Simulation summary

O_N substitutional at an N dangling-bond site with two Al and one Ga neighbour, near a Si3N4/polar-face Al0.25Ga0.75N interface, 1.0 Å deep in Al0.25Ga0.75N, interface 2, N-face (000-1) Al0.25Ga0.75N/Si3N4
functional: HSE06
remark: one site in one model
net spin polarization N↑ − N↓ in charge state 0: 0.00 μ_B
shortest bond distance from the O atom, to a neighbouring Al, charge state 0: 1.820 angstrom
IAO partial charge on O (charge state 0): -0.83 e

HfO2 (Pca21), F on O's site next to Ti on Hf's site, charge -1, spin 1, on the O site with 3 Hf at a mean 2.10 Å, about C1 symmetry, nucleus: Hf with 7 O at 2.06 to 2.29 Å, 3.48 Å from the atom with the most spin
functional: HSE06
remark: hardly checked against measurements for such a metal; the electron may be partly the host's own; the isotropic part lacks core polarization
A_iso(¹⁷⁷Hf): 2.73 MHz
¹⁷⁷Hf anisotropic hyperfine parameter b (A∥ = a + 2b): 0.12 MHz